SiO2(101) (α-cristobalite) with a surface hydroxyl density of 4.9 nm⁻² in the form of single silanols, etch step (*O)3Si(OH) + HF(g) + MeOH(g) → (*O)3SiF + CH3OH(g) + H2O(g) (HF replacing OH, with MeOH as the proton's relay), surface area of 1.63 nm² per cell | ωB97M-V//r²SCAN+rVV10 with a CCSD(T) cluster correction (remark: not checked against measurements) | co-adsorption energy of both molecules before reaction (negative if bound): -1.28 eV | reaction energy (from the separated reactants to the separated products): -0.33 eV | reaction energy (from the separated reactants to the adsorbed products, before desorption): -1.35 eV | desorption energy of both gaseous products: 1.02 eV
β-Si3N4(0001) with 6.0 Si-H and 6.0 NH per nm², etch step (*N)2(*NH)SiH + HF(g) + H2O(g) → (*N)2(*NH)SiF + H2(g) + H2O(g) (HF replacing H, with H2O as the proton's relay), surface area of 1.50 nm² per cell | ωB97M-V//r²SCAN+rVV10 (remark: not checked against measurements) | co-adsorption energy of both molecules before reaction (negative if bound): -0.92 eV | reaction energy (from the separated reactants to the separated products): -1.55 eV | reaction energy (from the separated reactants to the adsorbed products, before desorption): -1.94 eV | desorption energy of both gaseous products: 0.38 eV
Si(110):H (1 H per top Si), etch step (*Si)(*SiH)2SiH + HF(g) + NH3(g) → (*Si)(*SiH)2SiF + H2(g) + NH3(g) (HF replacing H, with NH3 as the proton's relay), simulation cell of 1.25 nm² | HSE06-D3(BJ)//r²SCAN+rVV10 (remark: not checked against measurements) | co-adsorption energy of both molecules before reaction (negative if bound): -0.85 eV | reaction energy (from the separated reactants to the separated products): -0.82 eV | reaction energy (from the separated reactants to the adsorbed products, before desorption): -1.06 eV | desorption energy of both gaseous products: 0.24 eV